Simulation summary

Tl6MoO12 (R-3)
functional: r²SCAN
conduction-band effective mass parallel to the ab plane: 0.20 m₀
effective electron mass in the c direction: 0.18 m₀

Cs2LaPuO6 (Fm-3m)
functional: r²SCAN
nearest-neighbour Pu–O distance: 2.02 Å
nearest-neighbour La–O distance: 2.45 Å
nearest-neighbour Cs–O distance: 3.17 Å

Ca2UMoO6 (R3)
functional: r²SCAN+U
U magnetic moment: 0.98 μ_B
Mo magnetic moment: 1.73 μ_B

NiCu3 (Pnma)
functional: r²SCAN
reflectivity at 450 nm: 61 %
reflectivity at 550 nm: 66 %
reflectivity at 633 nm: 68 %
reflectivity at 650 nm: 68 %

Ca2Pt4Ga3 (Cmce)
functional: r²SCAN
E_form: -1.0 eV atom⁻¹

C2H6P2S6 (P21/c)
functional: HSE06
calculated energy gap: 3.0 eV

Li8USe6 (R-3)
functional: r²SCAN shifted to the HSE06 gap
refractive index in the long-wavelength limit: 2.11
ion-clamped dielectric constant: 4.47
refractive index at 589 nm: 2.19
birefringence Δn at long wavelengths: 0.026
Δn at 589 nm: 0.034
Abbe number: 19

PrTl3 (Pm-3m)
functional: r²SCAN
remark: metallic, and in good metals electrons carry most of the heat
ratio of bulk modulus to shear modulus: 2.49
longitudinal wave speed cL: 2.68 km s⁻¹
transverse speed of sound: 1.37 km s⁻¹
average acoustic velocity: 1.53 km s⁻¹
θ_Debye: 151 K
minimum phonon thermal conductivity: 0.33 W/m·K

La2Au3ZnGa4 (P-4m2)
functional: r²SCAN
absorption cross section per unit volume of a small sphere in water from 400 to 700 nm: 19 μm²/μm³
absorption cross section per unit volume of a small sphere in water from 700 to 1350 nm: 6.3 μm²/μm³

SrAg9Zn3 (C2/m)
functional: r²SCAN
plasma frequency ωp: 6.00 eV
rms band velocity at the Fermi level: 8.86 ×10⁵ m/s
product of resistivity and mean free path: 12.7 ×10⁻¹⁶ Ω m²
ħω_p,min: 5.80 eV
maximum plasma frequency: 6.22 eV
ρλ along the most favorable axis: 11.7 ×10⁻¹⁶ Ω m²

Ca2Fe5B4 (Fmmm)
functional: r²SCAN
lightness (L*): 72
CIELAB a*: -1
CIE 1976 b* coordinate: 3
chroma C*: 3

LiBaPaSe3 (P21/m)
functional: r²SCAN+rVV10
nearest-neighbour Li–Se distance: 2.50 Å
nearest-neighbour Pa–Se distance: 2.92 Å
nearest-neighbour Ba–Se distance: 3.24 Å